Computed values

Q: What does r²SCAN give for Pt4YCa3 (space group I4/mmm, no. 139) (+1.5% axial strain in the [001] direction)?
A: The lattice constant a is 4.886 Å, the c-axis lattice parameter is 14.09 Å, the density is 9.771 g cm⁻³, the average distance from each atom to its closest neighbor is 2.985 Å, the shortest center-to-vertex distance in the Ca coordination polyhedron is 2.970 Å and the maximum first-shell bond length around calcium is 3.561 Å.

Q: What does r²SCAN give for ordered In2.5Ga0.5Te4 (space group I-4, no. 82) (under 1.5 GPa pressure)?
A: The lattice constant a is 10.01 Å, the c-axis lattice parameter is 8.859 Å, the density is 6.233 g cm⁻³, the average distance from each atom to its closest neighbor is 2.813 Å, the shortest center-to-vertex distance in the Te coordination polyhedron is 2.687 Å and the maximum first-shell bond length around tellurium is 3.195 Å.